Calculated properties

[GGA-PBEsol] Li2Sb2Se3S [P1] (remark: doubtful: the cell and its end members may not have kept one structure): energy relative to the composition-weighted average of LiSbS2 and LiSbSe2 in their C2/c forms = 4.940 meV per atom